Relaxed structures from a DFT study of interstitial B at the C core of the basal 90° Shockley partial in SiC (P63mc)

They can include metastable forms and reference structures, such as a clean host or a free molecule. Learned potentials proposed many of the starting structures, and made any amorphous part.

The defect in the dipole's cell (BC448Si448, charge -1), relaxed in r2SCAN:
897
Lattice="19.5527 -20.1928 -1.5565 17.7566 20.1928 1.5522 0 0 12.3107" pbc="T T T"
Si 9.011 -2.41 -0.071
C 17.565 -17.968 -0.014
Si 19.354 -17.343 -0.01
C 19.442 -15.45 -0.01
Si 15.93 -14.799 -0.01
Si 21.229 -14.82 -0.009
C 15.965 -12.911 -0.01
C 21.275 -12.919 -0.01
Si 14.201 -12.281 -0.009
Si 19.505 -12.289 -0.01
Si 24.841 -12.302 -0.014
C 14.205 -10.411 -0.01
C 19.519 -10.399 -0.01
C 24.86 -10.392 -0.01
Si 12.431 -9.798 -0.009
Si 17.742 -9.772 -0.009
Si 23.08 -9.752 -0.009
Si 28.429 -9.763 -0.011
C 12.422 -7.93 -0.014
C 17.728 -7.883 -0.01
C 23.078 -7.843 -0.008
C 28.442 -7.833 -0.006
Si 8.886 -7.332 -0.013
Si 14.184 -7.299 -0.011
Si 19.495 -7.245 -0.009
Si 24.859 -7.197 -0.006
Si 30.235 -7.211 -0.014
C 8.896 -5.473 -0.024
C 14.156 -5.432 -0.013
C 19.45 -5.358 -0.009
C 24.835 -5.286 -0.002
C 30.262 -5.292 -0.019
Si 10.673 -4.904 -0.021
Si 5.424 -4.78 -0.005
Si 15.897 -4.763 -0.009
Si 21.211 -4.708 -0.009
Si 32.083 -4.695 -0.01
Si 26.622 -4.619 0.033
C 10.697 -3.087 -0.036
C 5.507 -2.89 0.002
C 15.814 -2.877 -0.01
C 21.104 -2.814 -0.013
C 32.163 -2.788 -0.016
Si 14.034 -2.276 -0.006
Si 3.785 -2.224 0.004
Si 19.285 -2.202 -0.009
Si 24.648 -2.115 0.012
Si 30.375 -2.111 -0.028
C 13.855 -0.394 0
C 3.953 -0.328 0.01
C 19.083 -0.318 -0.011
C 35.997 -0.307 -0.007
Si 5.757 0.291 0.023
C 26.569 -2.685 0.092
B 9.732 -0.454 0.437
Si 27.167 0.538 0.372
C 11.102 -0.575 1.343
Si 25.078 0.537 1.404
C 20.211 -17.979 1.533
Si 22.016 -17.356 1.538
C 22.102 -15.46 1.533
C 16.796 -15.436 1.528
Si 18.573 -14.81 1.528
Si 23.901 -14.838 1.532
C 13.32 -12.887 1.53
C 18.617 -12.915 1.528
C 23.942 -12.928 1.529
Si 16.851 -12.286 1.528
Si 22.169 -12.29 1.529
C 11.547 -10.414 1.531
C 16.86 -10.406 1.529
C 22.187 -10.391 1.53
C 27.534 -10.406 1.529
Si 9.772 -9.803 1.532
Si 15.085 -9.785 1.53
Si 20.406 -9.762 1.53
Si 25.756 -9.751 1.529
C 9.77 -7.938 1.525
C 15.072 -7.908 1.53
C 20.395 -7.865 1.53
C 25.763 -7.829 1.532
Si 11.543 -7.335 1.531
Si 16.833 -7.267 1.529
Si 22.17 -7.225 1.531
Si 27.55 -7.189 1.537
C 11.535 -5.485 1.53
C 6.279 -5.419 1.53
C 16.792 -5.39 1.529
C 22.127 -5.332 1.531
C 27.56 -5.269 1.548
Si 8.054 -4.819 1.516
Si 13.277 -4.814 1.528
Si 18.541 -4.733 1.53
Si 23.898 -4.675 1.534
Si 29.387 -4.659 1.534
C 2.894 -2.856 1.544
C 8.116 -2.931 1.494
C 13.234 -2.947 1.526
C 18.439 -2.844 1.529
C 23.785 -2.782 1.536
C 29.456 -2.761 1.534
Si 11.479 -2.38 1.499
Si 6.404 -2.252 1.529
Si 16.636 -2.23 1.54
Si 21.949 -2.176 1.532
Si 33.116 -2.178 1.528
C 1.324 -0.313 1.549
C 16.438 -0.348 1.536
C 21.704 -0.294 1.529
C 33.352 -0.285 1.5
Si 19.901 0.323 1.537
Si 35.151 0.333 1.523
Si 29.921 0.392 1.525
C 8.707 2.139 1.501
C 14.35 2.132 1.546
C 3.319 2.203 1.548
C 19.72 2.216 1.54
Si 10.606 2.67 1.515
Si 5.136 2.819 1.544
Si 16.12 2.791 1.546
Si 21.46 2.864 1.539
Si 31.848 2.89 1.544
C 10.617 4.61 1.527
C 5.221 4.716 1.541
C 16.044 4.688 1.542
C 21.387 4.75 1.546
C 31.912 4.775 1.544
Si 7.03 5.322 1.526
Si 12.42 5.26 1.541
Si 17.816 5.34 1.545
C 7.062 7.241 1.536
C 12.419 7.192 1.543
C 17.784 7.241 1.546
C 28.419 7.321 1.546
Si 10.64 7.84 1.541
Si 15.995 7.849 1.547
Si 21.335 7.891 1.548
C 10.651 9.764 1.545
C 16 9.751 1.548
C 21.328 9.772 1.548
C 26.641 9.781 1.547
Si 14.223 10.388 1.547
Si 19.556 10.397 1.548
Si 24.867 10.395 1.548
C 14.251 12.299 1.549
C 19.577 12.291 1.549
C 24.87 12.266 1.546
Si 16.04 12.923 1.55
Si 21.354 12.912 1.548
C 21.401 14.797 1.55
Si 27.663 -2.095 1.608
C 6.547 -0.359 1.555
Si 14.586 0.227 1.593
Si 3.124 0.312 1.556
Si 8.334 0.251 1.566
C 30.075 2.286 1.559
C 24.905 2.388 1.551
Si 26.655 2.993 1.603
C 26.657 4.848 1.576
Si 23.137 5.407 1.553
Si 28.418 5.458 1.55
C 23.112 7.287 1.552
Si 26.645 7.92 1.553
C 16.098 14.819 1.551
Si 17.895 15.449 1.552
C 18.004 17.347 1.555
Si 16.254 17.991 1.552
C 28.153 -0.241 1.738
C 8.905 -5.466 3.05
Si 8.975 -2.283 3.04
Si 24.689 -2.119 3.044
C 30.815 -0.252 3.015
C 24.417 -0.236 3
Si 22.559 0.36 3.047
C 17.56 -17.967 3.066
Si 19.349 -17.341 3.069
C 19.438 -15.448 3.068
Si 15.94 -14.786 3.067
Si 21.226 -14.818 3.069
C 15.971 -12.903 3.068
C 21.273 -12.917 3.068
Si 14.203 -12.283 3.071
Si 19.503 -12.288 3.068
Si 24.842 -12.299 3.067
C 14.206 -10.414 3.07
C 19.518 -10.399 3.069
C 24.861 -10.39 3.069
Si 12.433 -9.801 3.07
Si 17.741 -9.772 3.069
Si 23.08 -9.751 3.069
Si 28.43 -9.761 3.069
C 12.426 -7.938 3.067
C 17.726 -7.884 3.07
C 23.078 -7.843 3.069
C 28.442 -7.831 3.077
Si 8.893 -7.327 3.061
Si 14.184 -7.296 3.069
Si 19.493 -7.245 3.069
Si 24.86 -7.197 3.07
Si 30.235 -7.21 3.078
C 14.155 -5.428 3.07
C 19.447 -5.359 3.07
C 24.837 -5.288 3.07
C 30.265 -5.293 3.086
Si 10.664 -4.851 3.064
Si 5.43 -4.773 3.07
Si 15.898 -4.762 3.07
Si 21.208 -4.71 3.07
Si 32.089 -4.702 3.076
Si 26.626 -4.621 3.077
C 10.676 -2.991 3.065
C 5.523 -2.88 3.072
C 15.811 -2.892 3.073
C 21.096 -2.819 3.069
C 32.182 -2.807 3.079
C 26.577 -2.689 3.079
Si 3.796 -2.223 3.083
Si 14.02 -2.249 3.075
Si 19.278 -2.205 3.071
Si 30.413 -2.115 3.071
C 9.075 -0.401 3.06
C 13.8 -0.447 3.088
C 3.965 -0.328 3.101
C 19.063 -0.322 3.068
C 35.989 -0.304 3.075
Si 10.941 0.133 3.102
Si 0.489 0.322 3.092
Si 5.764 0.286 3.115
Si 17.252 0.29 3.077
Si 32.556 0.357 3.052
C 11.455 2.023 3.075
C 6.008 2.176 3.089
C 17.058 2.187 3.075
C 22.35 2.247 3.08
C 32.7 2.251 3.077
C 27.519 2.376 3.149
Si 13.348 2.644 3.076
Si 7.849 2.786 3.063
Si 18.809 2.832 3.075
Si 24.064 2.932 3.101
Si 34.473 2.867 3.076
Si 29.268 2.997 3.094
C 13.315 4.602 3.078
C 7.909 4.686 3.072
C 18.727 4.722 3.08
C 24.023 4.804 3.102
C 29.291 4.849 3.084
Si 9.727 5.272 3.075
Si 15.11 5.284 3.079
Si 20.486 5.371 3.083
Si 25.774 5.448 3.109
Si 31.061 5.433 3.083
C 9.742 7.205 3.08
C 15.097 7.206 3.082
C 20.454 7.263 3.085
C 25.764 7.315 3.095
Si 13.313 7.835 3.081
Si 7.966 7.866 3.08
Si 18.671 7.872 3.083
Si 23.988 7.911 3.09
Si 29.305 7.917 3.086
C 13.323 9.751 3.084
C 18.669 9.763 3.085
C 23.983 9.779 3.086
Si 11.548 10.409 3.084
Si 16.894 10.39 3.085
Si 22.213 10.403 3.086
C 11.568 12.337 3.088
C 16.921 12.292 3.087
C 22.227 12.288 3.086
Si 13.366 12.943 3.086
Si 18.703 12.92 3.087
Si 24.002 12.896 3.084
C 13.413 14.845 3.087
C 18.76 14.811 3.09
Si 20.547 15.441 3.09
Si 15.223 15.462 3.089
C 15.327 17.361 3.089
Si 18.91 17.983 3.096
Si 27.871 0.564 3.442
Si 29.963 0.538 4.472
C 20.209 -17.977 4.607
Si 22.012 -17.352 4.613
C 22.098 -15.456 4.608
C 16.792 -15.438 4.606
Si 18.57 -14.81 4.607
Si 23.897 -14.835 4.608
C 13.317 -12.895 4.609
C 18.615 -12.915 4.607
C 23.94 -12.926 4.605
Si 16.85 -12.285 4.608
Si 22.167 -12.289 4.606
C 11.548 -10.415 4.609
C 16.859 -10.405 4.609
C 22.187 -10.39 4.607
C 27.534 -10.402 4.607
Si 9.773 -9.806 4.607
Si 15.085 -9.783 4.609
Si 20.406 -9.761 4.607
Si 25.757 -9.747 4.607
C 9.772 -7.944 4.598
C 15.071 -7.904 4.61
C 20.397 -7.863 4.608
C 25.762 -7.826 4.61
Si 11.541 -7.333 4.602
Si 16.832 -7.265 4.61
Si 22.172 -7.222 4.608
Si 27.545 -7.178 4.616
C 11.532 -5.48 4.6
C 6.275 -5.434 4.604
C 16.79 -5.388 4.612
C 22.134 -5.326 4.608
C 27.538 -5.244 4.627
Si 8.049 -4.84 4.584
Si 13.271 -4.806 4.608
Si 18.539 -4.732 4.609
Si 23.91 -4.668 4.607
Si 29.341 -4.608 4.611
C 8.104 -2.975 4.552
C 2.898 -2.855 4.622
C 13.219 -2.934 4.618
C 18.434 -2.843 4.611
C 23.82 -2.766 4.598
C 29.339 -2.634 4.606
Si 11.458 -2.374 4.647
Si 6.414 -2.267 4.616
Si 16.63 -2.227 4.606
Si 21.961 -2.173 4.6
Si 33.127 -2.179 4.61
C 1.349 -0.314 4.637
C 16.43 -0.346 4.621
C 21.706 -0.294 4.576
C 33.353 -0.286 4.607
Si 8.381 0.247 4.56
Si 14.574 0.231 4.576
Si 19.901 0.323 4.595
Si 35.149 0.334 4.617
Si 25.119 0.388 4.6
C 8.73 2.129 4.599
C 14.359 2.138 4.605
C 3.337 2.2 4.641
C 19.715 2.216 4.611
C 24.952 2.286 4.633
C 30.132 2.388 4.622
Si 10.618 2.688 4.621
Si 5.162 2.804 4.648
Si 16.126 2.793 4.606
Si 21.454 2.864 4.615
Si 31.881 2.933 4.618
C 10.622 4.622 4.623
C 5.229 4.708 4.632
C 16.048 4.691 4.615
C 21.385 4.752 4.621
C 31.931 4.804 4.62
Si 7.035 5.325 4.622
Si 12.426 5.266 4.615
Si 17.818 5.342 4.616
Si 23.131 5.42 4.628
Si 28.418 5.447 4.633
C 7.063 7.244 4.622
C 12.421 7.198 4.62
C 17.786 7.242 4.621
C 23.109 7.295 4.627
C 28.42 7.314 4.627
Si 10.642 7.846 4.619
Si 15.997 7.851 4.617
Si 21.332 7.894 4.624
Si 26.646 7.918 4.631
C 10.652 9.768 4.623
C 16 9.753 4.62
C 21.327 9.774 4.623
C 26.642 9.778 4.623
Si 14.224 10.392 4.621
Si 19.556 10.399 4.623
Si 24.869 10.397 4.624
C 14.251 12.303 4.624
C 19.578 12.293 4.625
C 24.874 12.27 4.621
Si 16.041 12.924 4.625
Si 21.356 12.915 4.625
C 16.098 14.821 4.627
C 21.405 14.801 4.626
Si 17.895 15.451 4.629
C 18.004 17.35 4.633
Si 16.251 17.992 4.63
Si 27.383 -2.065 4.674
C 6.595 -0.369 4.666
Si 3.167 0.308 4.659
Si 26.661 2.974 4.676
C 26.655 4.835 4.651
C 26.895 -0.233 4.8
C 10.958 -0.576 4.924
C 9.477 -0.568 5.749
C 17.561 -17.968 6.139
Si 19.348 -17.34 6.143
C 19.438 -15.448 6.145
Si 15.929 -14.799 6.145
Si 21.223 -14.816 6.145
C 15.964 -12.911 6.146
C 21.272 -12.916 6.145
Si 14.201 -12.281 6.146
Si 19.503 -12.287 6.145
Si 24.841 -12.297 6.143
C 14.204 -10.412 6.147
C 19.518 -10.398 6.146
C 24.86 -10.389 6.145
Si 12.43 -9.798 6.148
Si 17.742 -9.771 6.147
Si 23.08 -9.751 6.146
Si 28.431 -9.758 6.145
C 12.421 -7.93 6.147
C 17.728 -7.882 6.147
C 23.078 -7.842 6.147
Si 8.89 -7.347 6.134
Si 14.181 -7.292 6.148
Si 19.495 -7.244 6.147
Si 24.859 -7.196 6.149
Si 30.235 -7.209 6.141
C 8.902 -5.5 6.118
C 19.45 -5.357 6.147
C 30.263 -5.291 6.137
Si 5.422 -4.795 6.142
Si 15.891 -4.757 6.148
Si 21.211 -4.707 6.146
Si 32.083 -4.695 6.145
C 5.507 -2.909 6.141
C 21.103 -2.813 6.142
C 32.162 -2.788 6.139
Si 8.994 -2.385 6.061
Si 19.284 -2.201 6.144
Si 30.374 -2.111 6.127
C 19.08 -0.317 6.146
C 24.238 -0.261 6.103
C 36.002 -0.306 6.148
C 30.635 -0.219 6.079
Si 17.26 0.299 6.145
Si 22.494 0.351 6.127
Si 32.487 0.367 6.123
C 11.669 2.119 6.138
C 17.058 2.194 6.15
C 22.341 2.247 6.15
Si 13.451 2.772 6.139
C 28.443 -7.83 6.15
C 14.149 -5.421 6.151
C 24.835 -5.285 6.153
Si 10.665 -4.895 6.151
Si 26.623 -4.618 6.188
C 10.675 -3.073 6.167
C 15.801 -2.87 6.153
C 26.569 -2.684 6.248
Si 14.015 -2.264 6.153
Si 3.8 -2.229 6.166
Si 24.648 -2.115 6.167
C 13.803 -0.382 6.162
C 4.042 -0.335 6.218
Si 12.005 0.219 6.198
Si 0.489 0.323 6.164
C 6.066 2.159 6.2
C 32.686 2.252 6.155
C 27.508 2.355 6.228
Si 7.922 2.758 6.158
Si 18.812 2.834 6.151
Si 24.058 2.936 6.154
Si 29.26 2.946 6.177
Si 34.467 2.865 6.157
C 7.93 4.674 6.161
C 13.367 4.674 6.154
C 18.729 4.725 6.156
C 24.02 4.806 6.16
C 29.285 4.818 6.17
Si 9.741 5.289 6.16
Si 15.143 5.322 6.154
Si 20.489 5.372 6.159
Si 25.774 5.446 6.183
Si 31.055 5.421 6.161
C 9.745 7.216 6.16
C 15.113 7.228 6.16
C 20.456 7.263 6.162
C 25.763 7.313 6.171
Si 13.324 7.846 6.156
Si 7.967 7.874 6.16
Si 18.673 7.873 6.159
Si 23.988 7.909 6.166
Si 29.305 7.917 6.163
C 13.328 9.756 6.16
C 18.669 9.764 6.161
C 23.983 9.778 6.162
Si 11.551 10.408 6.162
Si 16.893 10.391 6.16
Si 22.211 10.4 6.162
C 11.574 12.327 6.166
C 16.92 12.293 6.163
C 22.224 12.283 6.162
Si 13.369 12.941 6.166
Si 18.703 12.92 6.164
Si 24 12.888 6.159
C 13.419 14.842 6.169
C 18.76 14.811 6.166
Si 20.548 15.441 6.167
Si 15.227 15.461 6.167
C 15.334 17.36 6.17
Si 18.916 17.983 6.175
Si 5.912 0.258 6.264
Si 27.167 0.538 6.527
Si 9.462 0.21 7.455
Si 8.04 -4.876 7.642
C 8.078 -3.035 7.579
Si 25.079 0.537 7.559
C 8.962 2.112 7.621
C 20.203 -17.977 7.682
Si 22.005 -17.35 7.682
C 22.096 -15.455 7.682
C 16.795 -15.437 7.683
Si 18.571 -14.809 7.683
Si 23.894 -14.833 7.677
C 13.32 -12.888 7.686
C 18.616 -12.915 7.684
C 23.938 -12.925 7.68
Si 16.85 -12.286 7.684
Si 22.166 -12.288 7.683
C 11.546 -10.416 7.687
C 16.859 -10.406 7.684
C 22.186 -10.39 7.685
C 27.536 -10.402 7.684
Si 9.772 -9.804 7.688
Si 15.085 -9.785 7.685
Si 20.406 -9.761 7.685
Si 25.757 -9.749 7.684
C 9.769 -7.94 7.682
C 15.073 -7.906 7.683
C 20.396 -7.864 7.686
C 25.763 -7.828 7.687
Si 11.54 -7.333 7.69
Si 16.833 -7.264 7.685
Si 22.17 -7.224 7.686
Si 27.55 -7.187 7.693
C 11.528 -5.478 7.696
C 6.262 -5.448 7.683
C 16.791 -5.383 7.685
C 22.128 -5.331 7.686
C 27.56 -5.268 7.704
Si 13.262 -4.798 7.688
Si 18.542 -4.731 7.685
Si 23.899 -4.675 7.69
Si 29.387 -4.658 7.69
C 2.895 -2.865 7.698
C 13.199 -2.912 7.698
C 18.438 -2.84 7.684
C 23.786 -2.781 7.691
C 29.456 -2.761 7.689
Si 6.385 -2.349 7.692
Si 11.431 -2.314 7.688
Si 16.638 -2.225 7.685
Si 21.95 -2.175 7.686
Si 33.115 -2.178 7.682
C 1.334 -0.315 7.702
C 16.433 -0.34 7.692
C 21.705 -0.293 7.683
C 33.349 -0.285 7.653
Si 3.141 0.31 7.716
Si 14.62 0.273 7.697
Si 19.904 0.326 7.688
Si 35.147 0.333 7.675
Si 29.92 0.392 7.68
C 3.326 2.203 7.707
C 14.382 2.169 7.693
C 19.719 2.219 7.692
C 30.074 2.285 7.714
C 24.904 2.389 7.706
Si 5.154 2.81 7.707
Si 10.754 2.759 7.681
Si 16.149 2.812 7.691
Si 21.461 2.866 7.693
Si 31.848 2.89 7.699
C 5.225 4.713 7.7
C 10.677 4.664 7.694
C 16.059 4.707 7.696
C 21.387 4.752 7.7
C 26.657 4.848 7.731
C 31.912 4.775 7.7
Si 7.034 5.328 7.686
Si 12.46 5.307 7.695
Si 17.827 5.35 7.696
Si 23.138 5.407 7.708
Si 28.418 5.457 7.706
C 7.062 7.246 7.695
C 12.435 7.221 7.698
C 17.791 7.248 7.699
C 23.113 7.287 7.706
C 28.419 7.321 7.701
Si 10.646 7.851 7.699
Si 16.004 7.861 7.698
Si 21.335 7.89 7.701
Si 26.645 7.919 7.708
C 10.653 9.771 7.702
C 16.002 9.758 7.701
C 21.327 9.77 7.7
C 26.642 9.78 7.701
Si 14.225 10.393 7.701
Si 19.555 10.397 7.701
Si 24.866 10.392 7.701
C 14.251 12.302 7.704
C 19.575 12.289 7.702
C 24.869 12.261 7.698
Si 16.041 12.924 7.704
Si 21.352 12.907 7.702
C 16.099 14.82 7.706
C 21.399 14.791 7.703
Si 17.896 15.449 7.706
C 18.006 17.346 7.71
Si 16.256 17.991 7.707
Si 27.663 -2.094 7.763
C 11.228 -0.422 7.756
Si 26.654 2.992 7.758
C 6.748 -0.509 7.891
C 28.152 -0.241 7.893
C 8.258 -0.515 8.631
Si 8.829 -2.341 9.107
C 17.559 -17.968 9.22
Si 19.347 -17.341 9.222
C 19.437 -15.448 9.223
Si 15.94 -14.786 9.223
Si 21.224 -14.817 9.222
C 15.971 -12.904 9.224
C 21.272 -12.916 9.222
Si 14.203 -12.283 9.226
Si 19.503 -12.288 9.223
Si 24.842 -12.301 9.217
C 14.206 -10.414 9.225
C 19.518 -10.398 9.224
C 24.861 -10.392 9.223
Si 12.433 -9.803 9.224
Si 17.741 -9.772 9.224
Si 23.08 -9.752 9.224
Si 28.43 -9.76 9.225
C 12.428 -7.94 9.221
C 17.728 -7.883 9.224
C 23.079 -7.843 9.225
C 28.442 -7.831 9.233
Si 8.888 -7.333 9.219
Si 14.185 -7.297 9.22
Si 19.495 -7.245 9.224
Si 24.86 -7.198 9.226
Si 30.235 -7.21 9.234
C 8.887 -5.473 9.206
C 14.157 -5.426 9.217
C 19.449 -5.358 9.224
C 24.838 -5.288 9.226
C 30.265 -5.292 9.241
Si 5.419 -4.804 9.232
Si 10.635 -4.838 9.21
Si 15.896 -4.758 9.223
Si 21.21 -4.709 9.225
Si 32.089 -4.702 9.231
Si 26.626 -4.621 9.233
C 5.507 -2.925 9.243
C 10.593 -2.949 9.21
C 15.81 -2.868 9.224
C 21.097 -2.818 9.223
C 32.182 -2.807 9.234
C 26.577 -2.689 9.235
Si 14.028 -2.26 9.227
Si 3.79 -2.24 9.239
Si 19.282 -2.203 9.224
Si 24.69 -2.119 9.199
Si 30.412 -2.115 9.226
C 19.067 -0.319 9.22
C 30.814 -0.253 9.17
C 35.981 -0.305 9.223
C 24.417 -0.236 9.155
Si 0.475 0.323 9.235
Si 17.268 0.303 9.227
Si 22.559 0.361 9.202
Si 32.555 0.356 9.207
C 6.043 2.147 9.224
C 11.675 2.113 9.24
C 17.066 2.198 9.232
C 22.349 2.248 9.235
C 32.699 2.251 9.232
Si 7.925 2.736 9.156
Si 13.458 2.777 9.241
Si 18.818 2.839 9.231
Si 34.471 2.867 9.231
Si 29.268 2.997 9.249
C 7.933 4.657 9.199
C 13.371 4.677 9.236
C 18.732 4.729 9.236
C 29.291 4.848 9.24
Si 9.746 5.277 9.228
Si 15.148 5.327 9.238
Si 20.491 5.374 9.239
Si 31.062 5.432 9.239
C 9.746 7.209 9.236
C 15.114 7.233 9.239
C 20.457 7.264 9.241
Si 13.324 7.85 9.24
Si 7.968 7.871 9.233
Si 18.675 7.875 9.239
Si 23.988 7.909 9.245
Si 29.304 7.916 9.241
C 13.327 9.76 9.242
C 18.669 9.764 9.24
C 23.982 9.777 9.241
Si 11.549 10.413 9.241
Si 16.894 10.393 9.241
Si 22.209 10.396 9.241
C 11.568 12.339 9.244
C 16.919 12.293 9.243
C 22.219 12.276 9.241
Si 13.367 12.944 9.242
Si 18.702 12.917 9.243
Si 23.993 12.877 9.237
C 13.413 14.846 9.242
C 18.759 14.808 9.244
Si 20.546 15.433 9.244
Si 15.224 15.461 9.244
C 15.326 17.361 9.243
Si 18.913 17.98 9.249
C 13.808 -0.373 9.254
C 3.967 -0.34 9.257
Si 11.982 0.213 9.267
Si 5.77 0.251 9.285
C 27.519 2.376 9.304
Si 24.063 2.932 9.256
C 24.022 4.804 9.258
Si 25.774 5.448 9.265
C 25.764 7.315 9.251
Si 27.871 0.564 9.598
Si 8.357 0.227 10.393
Si 29.964 0.537 10.628
Si 11.541 -7.333 10.75
C 11.53 -5.477 10.737
Si 8.038 -4.841 10.744
C 8.084 -2.962 10.722
Si 11.481 -2.401 10.748
C 21.707 -0.293 10.731
C 8.757 2.095 10.698
Si 7.036 5.313 10.75
C 20.208 -17.978 10.759
Si 22.01 -17.352 10.759
C 22.1 -15.457 10.759
C 16.794 -15.439 10.762
Si 18.572 -14.811 10.763
Si 23.898 -14.836 10.754
C 13.316 -12.894 10.765
C 18.616 -12.916 10.763
C 23.941 -12.927 10.757
Si 16.851 -12.286 10.764
Si 22.168 -12.29 10.761
C 11.547 -10.414 10.764
C 16.86 -10.406 10.764
C 22.187 -10.391 10.762
C 27.533 -10.407 10.76
Si 9.771 -9.802 10.765
Si 15.086 -9.784 10.762
Si 20.407 -9.761 10.763
Si 25.757 -9.75 10.762
C 9.768 -7.937 10.759
C 15.073 -7.906 10.76
C 20.398 -7.863 10.763
C 25.762 -7.828 10.766
Si 16.833 -7.265 10.762
Si 22.173 -7.222 10.764
Si 27.545 -7.179 10.772
C 6.27 -5.439 10.768
C 16.792 -5.385 10.761
C 22.135 -5.326 10.763
C 27.538 -5.245 10.783
Si 13.278 -4.82 10.756
Si 18.542 -4.732 10.763
Si 23.91 -4.668 10.763
Si 29.341 -4.608 10.766
C 2.89 -2.862 10.775
C 13.236 -2.949 10.753
C 18.439 -2.842 10.763
C 23.82 -2.766 10.754
C 29.339 -2.634 10.762
Si 6.389 -2.274 10.782
Si 16.642 -2.227 10.766
Si 21.962 -2.173 10.756
Si 33.126 -2.179 10.765
Si 27.383 -2.065 10.83
C 11.261 -0.54 10.798
C 6.605 -0.382 10.84
C 1.318 -0.315 10.775
C 16.451 -0.342 10.767
C 33.352 -0.287 10.762
Si 3.117 0.311 10.785
Si 14.647 0.272 10.781
Si 19.904 0.325 10.751
Si 35.147 0.333 10.77
Si 25.119 0.388 10.755
C 3.322 2.203 10.772
C 14.39 2.167 10.779
C 19.716 2.218 10.77
C 24.952 2.286 10.788
C 30.132 2.388 10.778
Si 10.674 2.662 10.762
Si 5.148 2.813 10.762
Si 16.152 2.812 10.777
Si 21.455 2.865 10.772
Si 31.882 2.933 10.774
Si 26.661 2.974 10.832
C 10.636 4.607 10.768
C 5.223 4.712 10.765
C 16.06 4.705 10.776
C 21.385 4.753 10.778
C 26.654 4.835 10.807
C 31.932 4.804 10.776
Si 12.436 5.278 10.774
Si 17.828 5.349 10.777
Si 23.131 5.42 10.785
Si 28.418 5.447 10.789
C 7.063 7.236 10.765
C 12.423 7.204 10.775
C 17.791 7.247 10.778
C 23.109 7.295 10.784
C 28.419 7.314 10.782
Si 10.642 7.847 10.775
Si 16.003 7.859 10.779
Si 21.332 7.893 10.781
Si 26.646 7.918 10.787
C 10.652 9.768 10.779
C 16.002 9.758 10.78
C 21.325 9.772 10.781
C 26.642 9.779 10.78
Si 14.224 10.393 10.781
Si 19.554 10.396 10.781
Si 24.867 10.393 10.78
C 14.25 12.303 10.782
C 19.573 12.288 10.782
C 24.87 12.264 10.778
Si 16.04 12.923 10.782
Si 21.35 12.904 10.781
C 16.097 14.82 10.783
C 21.396 14.786 10.783
Si 17.894 15.449 10.783
C 18.001 17.347 10.785
Si 16.249 17.991 10.783
C 26.894 -0.233 10.956
C 9.838 -0.444 11.276
C 30.636 -0.219 12.235
C 24.238 -0.261 12.259
Si 12.066 0.184 12.32
Si 0.481 0.323 12.316
Si 17.266 0.297 12.315
Si 22.493 0.35 12.283
Si 32.489 0.367 12.28
C 11.644 2.078 12.307
C 6 2.176 12.306
C 17.06 2.192 12.316
C 22.341 2.247 12.306
C 32.688 2.252 12.311
Si 7.849 2.749 12.26
Si 13.432 2.76 12.317
Si 18.813 2.833 12.314
Si 24.058 2.936 12.31
Si 29.26 2.946 12.332
Si 34.469 2.864 12.313
C 7.913 4.664 12.285
C 13.355 4.662 12.313
C 18.729 4.724 12.317
C 24.02 4.806 12.316
C 29.285 4.818 12.326
Si 9.726 5.268 12.3
Si 15.136 5.316 12.315
Si 20.489 5.371 12.319
Si 25.774 5.445 12.339
Si 31.055 5.422 12.317
C 9.741 7.203 12.31
C 15.109 7.223 12.315
C 20.456 7.263 12.32
C 25.763 7.313 12.327
Si 13.318 7.837 12.317
Si 7.966 7.865 12.308
Si 18.673 7.873 12.32
Si 23.988 7.909 12.323
Si 29.304 7.918 12.319
C 13.326 9.75 12.318
C 18.669 9.763 12.32
C 23.982 9.778 12.32
Si 11.551 10.405 12.319
Si 16.893 10.39 12.321
Si 22.211 10.399 12.319
C 11.574 12.326 12.321
C 16.919 12.292 12.321
C 22.223 12.281 12.32
Si 13.369 12.94 12.323
Si 18.701 12.918 12.321
Si 23.998 12.884 12.319
C 13.419 14.842 12.325
C 18.757 14.809 12.322
Si 20.544 15.435 12.322
Si 15.226 15.461 12.323
C 15.333 17.36 12.324
Si 18.907 17.981 12.326
C 27.508 2.355 12.383
